- Ti2RhCo5 in I4/mmm, tetragonal, neutral Rh vacancy (V_Rh), 32-atom cell: r2SCAN average nearest-neighbor outward relaxation at the defect site -0.072 Å, displacement d_max of the most displaced host atom 0.105 Å
- hafnon (hafnium orthosilicate), Ge dopant on an O site (Ge_O), 1 in 24: HSE06 (remark: doubtful) calculated largest Eg near the Fermi energy 2.292 eV; vs experiment: undoped HfSiO4 (amorphous): band gap 6.0 eV